* H–H bond breaking (H$_{2}$* → 2 H*) on Ru(10$\bar{1}$5) at an acac precoverage of 2.4 per nm², 1.69 nm² cell, acac: acetylacetonate: harmonic transition-state theory on optB88-vdW//rev-vdW-DF2 (remark: the same calculation in rev-vdW-DF2 missed its lab check on clean surfaces' barriers; it may split as it lands) log10 of the forward rate constant in s⁻¹ at 200 °C 12.4, log10 of the forward rate constant in s⁻¹ at 300 °C 12.5, log10 of the forward rate constant in s⁻¹ at 400 °C 12.6
* reaction NiCp2* → Ni(Cp)* + (Cp)* on Ni/Si-terminated NiSi(111) precovered with 7.8 Ni per nm², cell cross-section 1.54 nm^2: harmonic transition-state theory on optB88-vdW//rev-vdW-DF2 (remark: the same calculation in rev-vdW-DF2 missed its lab check on clean surfaces' barriers; an adsorbate's ring lies on the surface, and has nearly left its metal; may be too fast, as any rise to the separated fragments isn't counted) log10 of the forward rate constant in s⁻¹ at 200 °C 12.8, log10 of the forward rate constant in s⁻¹ at 300 °C 12.9, log10 of the forward rate constant in s⁻¹ at 400 °C 12.9
* decomposition of adsorbed Mo(CO)6 to adsorbed Mo(CO)5 and adsorbed CO on Mo(321) with 10.8 preadsorbed O atoms per nm², cell cross-section 1.67 nm^2: harmonic transition-state theory on rev-vdW-DF2 (remark: this method missed its lab check on clean surfaces' barriers; an adsorbed state may be short-lived; the layer rearranges into a higher form than its reference, and a lower one may exist; may be too fast, as any rise to the separated fragments isn't counted) log10 of the forward rate constant in s⁻¹ at 200 °C 8.2, log10 of the forward rate constant in s⁻¹ at 300 °C 8.2, log10 of the forward rate constant in s⁻¹ at 400 °C 8.3
* the reaction HCOOH* → COOH* + H* on Rh(111) precovered with 3.0 CH2CHCH2 per nm², 1.01 nm² cell: harmonic transition-state theory on RPBE//rev-vdW-DF2 (remark: the reactant is unbound in this method, so this means little) log10 of the forward rate constant in s⁻¹ at 200 °C 7.2, log10 of the forward rate constant in s⁻¹ at 300 °C 8.1, log10 of the forward rate constant in s⁻¹ at 400 °C 8.8
* reaction Ir(cod)(Cp)* → Ir(cyclo[CCHCHCHCH])(cod)* + H* on Ir(211) precovered with 7.7 O per nm², 1.82 nm² cell, cod: 1,5-cyclooctadiene: harmonic transition-state theory on r2SCAN+rVV10//rev-vdW-DF2 (remark: the same calculation in rev-vdW-DF2 missed its lab check on clean surfaces' barriers; the barrier may be too low, as DFT didn't follow the whole path; may be too fast, as any rise to the separated fragments isn't counted) log10 of the forward rate constant in s⁻¹ at 200 °C 8.2, log10 of the forward rate constant in s⁻¹ at 300 °C 9.0, log10 of the forward rate constant in s⁻¹ at 400 °C 9.5
* SiHCl$_{3}$* → SiHCl$_{2}$* + Cl* over Si-terminated CoSi$_{2}$(111) in the presence of 3.6 CO per nm², cell cross-section 1.12 nm^2: harmonic transition-state theory on rev-vdW-DF2 (remark: this method missed its lab check on clean surfaces' barriers) log10 of the forward rate constant in s⁻¹ at 200 °C -0.1, log10 of the forward rate constant in s⁻¹ at 300 °C 2.1, log10 of the forward rate constant in s⁻¹ at 400 °C 3.7, common logarithm of the rate constant of the back reaction in s⁻¹ per site, at 300 °C and unit coverages -1.1, log10 γ (reaction probability per gas-phase collision with the surface, no blocking by the layer, 300 °C) -10.2
* reaction Al(CH3CH(CH2)CH3)I* → Al(CH3CH(CH2)CH3)* + I* on Al/Cu-terminated η2-CuAl(001) (axes b < c < a): harmonic transition-state theory on RPBE//rev-vdW-DF2 log10 of the forward rate constant in s⁻¹ at 200 °C 10.0, log10 of the forward rate constant in s⁻¹ at 300 °C 10.4, log10 of the forward rate constant in s⁻¹ at 400 °C 10.7, common logarithm of the rate constant of the back reaction in s⁻¹ per site, at 300 °C and unit coverages 8.9